First-principles data

Task: estimate the r2SCAN meta-GGA result for the (101) surface of Sc5RhAg4 [P4/mmm] (6.5 Å film).
Answer: surface energy σ 1.40 J m-2

Task: estimate the optB86b-vdW result for the (100) facet of Y<sub>2</sub>Pd<sub>2</sub>In [P4/mbm, tetragonal] (11.5 Å film).
Answer: N(E) within ~0.2 eV of E<sub>F</sub> 0.604 states/eV per atom

Task: estimate the r²SCAN+rVV10 result for a neutral S vacancy (site 1 of 4) in Li2CoSnS4 [Pc] (32-atom cell).
Answer: total spin magnetic moment of the cell 12 μB and maximum atom-resolved spin moment 2.454 μB

Q: What does HSE03 give for a neutral niobium antisite on the molybdenum site in TiNbMo<sub>2</sub>N<sub>4</sub> [P-6m2, hexagonal] (32-atom cell)?
A: The N(E) within ~0.4 eV of E<sub>F</sub> is 0.316 states/eV per atom.

Q: What does DFT (PBEsol) give for the (010) surface of Hf5Zr2N2 [C2/m] (8.8 Å film)?
A: The calculated energy gap is 0.00 eV.

Task: estimate the BEEF-vdW result for the (10-10) facet of Mg<sub>3</sub>La<sub>3</sub>PdIn<sub>2</sub> [P-62m, hexagonal] (6.6 Å film) (remark: doubtful: it includes the strain energy of another functional's geometry).
Answer: surface energy σ 1.00 J m-2

Task: estimate the r2SCAN meta-GGA result for the (11-20) surface of 1T-PdSe2 [P-3m1] (7.5 Å film).
Answer: surface energy σ 0.76 J m-2

Q: What does DFT-LDA give for Al<sub>2</sub>BiSbO<sub>8</sub> [Cmmm, orthorhombic] (remark: doubtful: it includes the strain energy of another functional's geometry)?
A: The enthalpy of formation is -2.20 eV/atom.

Task: estimate the PET-OMat-S (machine-learned potential) result for Mn2Fe5Co [I4mm].
Answer: modulus of rigidity (Hill average) 86.32 GPa, Young's modulus E in the Hill approximation 219.3 GPa, elastic stiffness c11 293.7 GPa, elastic stiffness c12 62.95 GPa, elastic stiffness c13 121.2 GPa and elastic stiffness c33 234.3 GPa

Task: estimate the DFT (PBEsol) result for ordered Ga<sub>0.75</sub>Al<sub>0.25</sub>As<sub>0.75</sub>Sb<sub>0.25</sub> [R3m, rhombohedral].
Answer: calculated energy gap 0.00 eV

Q: What does HSE06 hybrid DFT give for a fluorine-for-oxygen substitution (site 2 of 2) in NaHgPO<sub>4</sub> [Cmcm, orthorhombic] (1 in 16) (remark: doubtful: it includes the strain energy of another functional's geometry)?
A: The energy of substitution is 0.39 eV.

Q: What does r2SCAN meta-GGA give for ordered CuTe<sub>0.125</sub>Se<sub>0.375</sub>S<sub>0.5</sub> [P1, triclinic]?
A: The mean atomic volume is 19.0 Å3/atom.